First-principles data

Compound  Space group  Case  Method  Remark  Result
Ti3B4  Immm  (111) top surface, current in that plane and perpendicular to [1-10], single crystal with fully diffuse surfaces  r²SCAN + a Boltzmann size-effect model  not checked against measurements; its bulk resistivity comes from a calculation that missed its lab check  electrical resistivity at T = 295 K for a square cross-section interconnect line with 5 nm width 67.0 μΩ cm; electrical resistivity at T = 295 K for a square cross-section interconnect line with 10 nm width 43.2 μΩ cm; electrical resistivity at T = 295 K for a square cross-section interconnect line with 20 nm width 30.9 μΩ cm
L12 Ga₃Sc  Pm3̄m  averaged over orientations, single crystal with fully diffuse surfaces  r²SCAN + a Boltzmann size-effect model  not checked against measurements; its bulk resistivity comes from a calculation that missed its lab check  electrical resistivity at T = 295 K for a square cross-section interconnect line with 5 nm width 30.9 μΩ cm; electrical resistivity at T = 295 K for a square cross-section interconnect line with 10 nm width 21.6 μΩ cm; electrical resistivity at T = 295 K for a square cross-section interconnect line with 20 nm width 16.9 μΩ cm; electrical resistivity at T = 295 K for a square cross-section interconnect line with 50 nm width 14.2 μΩ cm
AlB2-type scandium diboride  P6/mmm  averaged over orientations, single crystal with fully diffuse surfaces  r²SCAN + a Boltzmann size-effect model  not checked against measurements; its bulk resistivity comes from a calculation that missed its lab check  electrical resistivity at T = 295 K for a square cross-section interconnect line with 5 nm width 29.3 μΩ cm; electrical resistivity at T = 295 K for a square cross-section interconnect line with 10 nm width 18.8 μΩ cm; electrical resistivity at T = 295 K for a square cross-section interconnect line with 20 nm width 13.4 μΩ cm; electrical resistivity at T = 295 K for a square cross-section interconnect line with 50 nm width 10.3 μΩ cm
intermetallic TiNi₂Cu  Pmmn  (010) top surface, current along [100], single crystal with fully diffuse surfaces, with the a axis shorter than b  r²SCAN + a Boltzmann size-effect model  not checked against measurements; its bulk resistivity comes from a calculation that missed its lab check  electrical resistivity at T = 295 K for a square cross-section interconnect line with 5 nm width 29.4 μΩ cm; electrical resistivity at T = 295 K for a square cross-section interconnect line with 10 nm width 19.4 μΩ cm; electrical resistivity at T = 295 K for a square cross-section interconnect line with 20 nm width 14.5 μΩ cm
intermetallic LiPd  P6̄m2  (11-20) top surface, current along [0001], single crystal with fully diffuse surfaces  r²SCAN + a Boltzmann size-effect model  not checked against measurements; its bulk resistivity comes from a calculation that missed its lab check  electrical resistivity at T = 295 K for a square cross-section interconnect line with 5 nm width 95.7 μΩ cm; electrical resistivity at T = 295 K for a square cross-section interconnect line with 10 nm width 51.6 μΩ cm; electrical resistivity at T = 295 K for a square cross-section interconnect line with 20 nm width 29.4 μΩ cm
Cr3Si-type Mo₃Sn  -  (110) top surface, current along [001], single crystal with fully diffuse surfaces  r²SCAN + a Boltzmann size-effect model  not checked against measurements; its bulk resistivity comes from a calculation that missed its lab check  electrical resistivity at T = 295 K for a square cross-section interconnect line with 5 nm width 37.3 μΩ cm; electrical resistivity at T = 295 K for a square cross-section interconnect line with 10 nm width 27.0 μΩ cm; electrical resistivity at T = 295 K for a square cross-section interconnect line with 20 nm width 22.1 μΩ cm
L21 AlCu₂Zr  -  (111) top surface, current along [10-1], single crystal with fully diffuse surfaces  r²SCAN + a Boltzmann size-effect model  not checked against measurements; its bulk resistivity comes from a calculation that missed its lab check  electrical resistivity at T = 295 K for a square cross-section interconnect line with 5 nm width 43.9 μΩ cm; electrical resistivity at T = 295 K for a square cross-section interconnect line with 10 nm width 29.6 μΩ cm; electrical resistivity at T = 295 K for a square cross-section interconnect line with 20 nm width 22.8 μΩ cm
hcp metallic lead  -  (0001) top surface, current in that plane and perpendicular to [11-20], single crystal with fully diffuse surfaces  r²SCAN + a Boltzmann size-effect model  not checked against measurements; the phonons aren't converged; the lattice has imaginary phonons at 295 K in one or more functionals  electrical resistivity at T = 295 K for a square cross-section interconnect line with 5 nm width 43.5 μΩ cm; electrical resistivity at T = 295 K for a square cross-section interconnect line with 10 nm width 35.3 μΩ cm; electrical resistivity at T = 295 K for a square cross-section interconnect line with 20 nm width 31.3 μΩ cm